* Mn substituting for Cu at the (211) twin boundary in θ-CuAl2, one solute atom per 0.74 nm²: r²SCAN (remark: not checked against measurements) Rice-Wang change in work of separation per solute atom, solute left in its as-cleaved position (negative if embrittling) 0.10 eV, segregation-induced change in ideal work of fracture per unit area, solute staying at its as-cleaved site 0.02 J m-2, solute segregation energy to the free surface of CuAl2, substitutional bulk reference, no migration to another surface site after cleavage (negative favours segregation) -0.14 eV
* Co-doped Σ3 (111)[1-10] symmetric tilt grain boundary in bcc W, 1 solute atom per 0.70 nm²: r²SCAN (remark: only its sign was checked against measurements) Rice-Wang change in work of separation per solute atom, solute left in its as-cleaved position (negative if embrittling) 0.27 eV, segregation-induced change in ideal work of fracture per unit area, solute staying at its as-cleaved site 0.06 J m-2
* substitutional S on the Al site at the Al3Sc(111)/Ru(0001) coincidence interface, 0.87 nm² of interface per solute atom, supercell with 3:13 surface cells, rotation angle 16.1°, in-plane strains in Ru of 2.7% and 2.7%: r²SCAN (remark: this method missed its lab check; an idealized interface, with no sites tried inside the Ru; the two sides sheared, so it depends on the coverage; the conductor would break within itself first) free-surface minus interface segregation energy per solute atom (Rice-Wang, negative = embrittling), with the solute on the Al3Sc fracture surface -0.87 eV, change in ideal work of separation per unit area on solute segregation, solute remaining on the Al3Sc surface -0.16 J m-2
* N at the Σ5 (210)[001] symmetric tilt grain boundary in bcc Mo, one solute atom per 0.89 nm²: r²SCAN (remark: only its sign was checked against measurements) Rice-Wang change in work of separation per solute atom, solute left in its as-cleaved position (negative if embrittling) -0.41 eV, segregation-induced change in ideal work of fracture per unit area, solute staying at its as-cleaved site -0.07 J m-2
* Co solute at the Σ9(221)[1-10] STGB in fcc Rh, 1 solute atom per 0.87 nm²: GGA-PBEsol (remark: only its sign in r2SCAN was checked against measurements) Rice-Wang change in cleavage work per impurity atom (negative when embrittling), impurity at its minimum-energy site on either cleaved surface 0.01 eV
* Ta segregated at the Σ5 (310)[001] symmetric tilt grain boundary in fcc Cu, 1 solute atom per 0.81 nm²: GGA-PBEsol (remark: only its sign in r2SCAN was checked against measurements) Rice-Wang change in work of separation per solute atom, solute left in its as-cleaved position (negative if embrittling) 1.84 eV
* Cu substituting for Ru at the coincidence interface of RuAl(110) with Si-terminated 3C-SiC(111), one solute per 1.64 nm² of interface, lattice-matched at 13:20 surface cells with a 16.1° twist, mismatch strain of 0.8% and -1.3% taken up by SiC: GGA-PBEsol (remark: the same calculation in r2SCAN missed its lab check; an idealized interface, with no sites tried inside the SiC) free-surface minus interface segregation energy per solute atom (Rice-Wang, negative = embrittling), with the solute on the RuAl fracture surface -0.18 eV
* B at the fcc Ir Σ7 (321)[-111] symmetric tilt GB, 1 solute atom per 0.83 nm²: GGA-PBEsol (remark: only its sign in r2SCAN was checked against measurements) Rice-Wang change in work of separation per solute atom, solute left in its as-cleaved position (negative if embrittling) 0.08 eV
* Σ3 (112)[1-10] symmetric tilt CSL boundary in CsCl-type RhAl with Rh substituted by Mo, 1 solute atom per 0.87 nm²: GGA-PBEsol (remark: not checked against measurements) Rice-Wang change in work of separation per solute atom, solute left in its as-cleaved position (negative if embrittling) 1.14 eV
* interstitial N at the metastable form of the coincidence interface of tetragonal MoSi2(110) with O-terminated α-quartz SiO2(0001), one solute per 1.59 nm² of interface, lattice-matched at 9:7 surface cells with a 19° twist, mismatch strain of 4.4% and 4% taken up by SiO2: r²SCAN (remark: this method missed its lab check; an idealized interface, with no sites tried inside the SiO2; the partner has distorted; the clean interface may be only metastable; may not be fully relaxed; the host has moments that may be an artifact; the conductor would break within itself first; the fracture surfaces are metastable; the bare oxygen-rich face may have a lower form) free-surface minus interface segregation energy per solute atom (Rice-Wang, negative = embrittling), with the solute on the MoSi2 fracture surface 0.65 eV, change in ideal work of separation per unit area on solute segregation, solute remaining on the MoSi2 surface 0.07 J m-2
* In at the Cu(111)/α-quartz SiO2(0001) coincidence interface with O-terminated SiO2, one solute per 0.66 nm² of interface, lattice-matched at 4:1 surface cells with a 0° twist, mismatch strain of 2.8% and 2.8% taken up by SiO2: RPBE (remark: the same calculation in r2SCAN missed its lab check; an idealized interface, with no sites tried inside the SiO2; the conductor would break within itself first; the bare oxygen-rich face may have a lower form) ΔW_sep per solute atom (Rice-Wang), solute on the Cu fracture surface, negative for embrittlement -0.59 eV
* Mn occupying an interfacial Si site in the coincidence-matched Si-terminated CoSi2(111)/β-Si3N4(0001) heterostructure, one solute per 0.49 nm² of interface, lattice-matched at 4:1 surface cells with a 0° twist, mismatch strain of -1.2% and -1.2% taken up by Si3N4: r²SCAN (remark: this method missed its lab check; an idealized interface, with no sites tried inside the Si3N4; the fracture surfaces are metastable) free-surface minus interface segregation energy per solute atom (Rice-Wang, negative = embrittling), with the solute on the CoSi2 fracture surface -0.43 eV, change in ideal work of separation per unit area on solute segregation, solute remaining on the CoSi2 surface -0.14 J m-2